1. Y8CoIn3 (P63mc), neutral antisite Co on the In sublattice (Co(In)), 24-atom cell, from the pure elements: BEEF-vdW (remark: doubtful: it includes the strain energy of another functional's geometry) E_f 1.4 eV
2. AuCu2 (P63/mmc), neutral interstitial C atom (C(i)), 36-atom cell, Cu-rich: r²SCAN E_f 3.3 eV
3. Pb3SnS4 (Pmn21), neutral S vacancy (site 1 of 3), 32-atom cell, from the pure elements: GGA-PBEsol E_f 2.1 eV
4. Zr5AlSn2 (C2/c), neutral antisite Zr on the Al sublattice (Zr(Al)), 32-atom cell, from the pure elements: GGA-PBEsol E_f 2.3 eV
5. InGa4As4Sb (Cm), neutral missing As atom (V(As)) (site 4 of 4), 30-atom cell, from the pure elements: GGA-PBEsol E_f 3.1 eV
6. Mo2V2S5Te3 (P3m1), neutral Te vacancy (site 1 of 3), 36-atom cell, from the pure elements: rVV10 E_f 1.4 eV
7. BaAg3Sb2 (P-1), neutral missing Sb atom (V(Sb)) (5-fold site), 24-atom cell, from the pure elements: GGA-PBEsol E_f 1.3 eV
8. Cu2HgSiSe4 (I-42m), neutral Hg self-interstitial (Hg(i)), 32-atom cell, from the pure elements: r²SCAN+rVV10 (remark: doubtful: it includes the strain energy of another functional's geometry) E_f 2.6 eV
9. TiNb3 (Fm-3m), neutral Nb vacancy (next to 4 Nb and 4 Ti), 32-atom cell, Ti-rich: HSE (remark: doubtful: it includes the strain energy of another functional's geometry) E_f 2.1 eV
10. K3InBr4 (I4/mmm), neutral missing Br atom (V(Br)) (next to 1 In and 5 K), 32-atom cell, from the pure elements: HSE E_f 3.9 eV
11. In2Al2NP3 (P3m1), neutral missing N atom (V(N)), 32-atom cell, from the pure elements: r²SCAN E_f 0.9 eV
12. Rb4KI5 (Immm), neutral I vacancy (site 1 of 3), 30-atom cell, from the pure elements: PET-OMat-S (machine-learned potential) E_f 3.2 eV
13. ScIrRh6 (Fm-3m), neutral Sc vacancy, 32-atom cell, from the pure elements: PET-OMAD-S (machine-learned potential) E_f 4.4 eV
14. InGa3Al3N7 (R3m), neutral missing N atom (V(N)) (site 4 of 7), 42-atom cell, from the pure elements: r²SCAN+rVV10 E_f 5.5 eV
15. Mo4SSeTe6 (Cm), neutral missing Te atom (V(Te)) (site 5 of 6), 24-atom cell, from the pure elements: rVV10 E_f 2.4 eV
16. LaZrGe (I4/mmm), neutral Ge vacancy, 30-atom cell, from the pure elements: r²SCAN E_f 3.5 eV